SrCo₂Ga₉ in P6/mmm, no. 191 by r²SCAN => Im ε_inter at ħω = 0.5 eV 6.6, Im ε_inter at ħω = 0.75 eV 15, Im ε_inter at ħω = 1 eV 21, Im ε_inter at ħω = 1.25 eV 30, Im ε_inter at ħω = 1.5 eV 40, Im ε_inter at ħω = 2 eV 36
C₁₅H₉Br₃N₂O₂ in P1, no. 1 by r2SCAN+rVV10 => hole effective mass along [100] 2.9 mₑ, hole effective mass along a direction 13° from [11̄1̄] 15 mₑ
LiCaTa₂O₆F in Imma, no. 74 by r²SCAN => mh* along b 2.1 mₑ, hole effective mass along c 2.6 mₑ, hole effective mass along [100] 3.2 mₑ
erbium monosilicide in Pnma, no. 62 by r²SCAN => Im ε_inter at ħω = 3 eV 15, Im ε_inter at ħω = 5 eV 10
RhPtZnAl in P4mm, no. 99 by r²SCAN => ρλ figure of merit along the worst transport axis 25.0 ×10⁻¹⁶ Ω m²
BaCuAgSb₂ in P4/nmm, no. 129 by r2SCAN+rVV10 => reflectance at a wavelength of 450 nm 44 %, reflectance at a wavelength of 550 nm 37 %, reflectance at a wavelength of 633 nm 35 %, reflectance at a wavelength of 650 nm 34 %
CuCd₂GaTe₄ in I4̄2m, no. 121 by HSE => calculated E_gap 1.34 eV
Cd(SH)Cl in Pmn2₁, no. 31 by r²SCAN => r2SCAN-calculated gap in the absence of spin-orbit effects 2.34 eV
MnTa₂S₆ in C2/m, no. 12 by r2SCAN+rVV10 => magnitude of the Mn spin magnetic moment with spin-orbit coupling 3.12 Bohr magnetons
CuBr₃ in P1̄, no. 2 by r2SCAN+rVV10 => plasmonic quality factor −ε1/ε2 at 633 nm 0.24, percentage of solar radiation absorbed by an opaque slab 66 %, luminous transmittance of a 10 nm thick film 60 %, bandwidth of hyperbolic dispersion 0.51 eV, mean interband ε″ (800–2500 nm) 16
C12H13CdI2N5 in P-1 by r2SCAN+rVV10 => mean net atomic charge of Cd from Bader analysis 0.99 e, mean net atomic charge of C from Bader analysis 0.28 e, mean net atomic charge of N from Bader analysis -0.85 e, mean net atomic charge of H from Bader analysis 0.08 e, mean net atomic charge of I from Bader analysis -0.55 e
PbThF6 in P2/c by r2SCAN shifted to the HSE06 gap+SOC => refractive index along the b axis at 589 nm 1.69, refractive index n for 589 nm light polarised at 41° to the c axis 1.69, n(589 nm) at 10° from the a axis 1.71